Simulation summary

CaNi₂Fe(PO₄)₃ (No. 74) by r2SCAN+U -> vibrational Helmholtz free energy at 50 K 88 meV/atom, vibrational Helmholtz free energy at 100 K 87 meV/atom, vibrational Helmholtz free energy at 200 K 80 meV/atom, vibrational Helmholtz free energy at 298 K 67 meV/atom, vibrational Helmholtz free energy at 600 K -6 meV/atom, vibrational Helmholtz free energy at 1000 K -154 meV/atom
TlFeSe₂ (No. 12) by r2SCAN+rVV10 -> vibrational Helmholtz free energy at 50 K 21 meV/atom, vibrational Helmholtz free energy at 100 K 12 meV/atom, vibrational Helmholtz free energy at 200 K -19 meV/atom, vibrational Helmholtz free energy at 298 K -61 meV/atom, vibrational Helmholtz free energy at 600 K -235 meV/atom, vibrational Helmholtz free energy at 1000 K -525 meV/atom
Lu2Cu2O5 (Pna21) by DFT (r2SCAN) -> vibrational Helmholtz free energy at 50 K 57 meV/atom, vibrational Helmholtz free energy at 100 K 55 meV/atom, vibrational Helmholtz free energy at 200 K 44 meV/atom, vibrational Helmholtz free energy at 298 K 25 meV/atom, vibrational Helmholtz free energy at 600 K -72 meV/atom, vibrational Helmholtz free energy at 1000 K -257 meV/atom
CaPdF₆ (No. 148) by DFT (r2SCAN) -> vibrational Helmholtz free energy at 50 K 54 meV/atom, vibrational Helmholtz free energy at 100 K 51 meV/atom, vibrational Helmholtz free energy at 200 K 38 meV/atom, vibrational Helmholtz free energy at 298 K 16 meV/atom, vibrational Helmholtz free energy at 600 K -89 meV/atom, vibrational Helmholtz free energy at 1000 K -285 meV/atom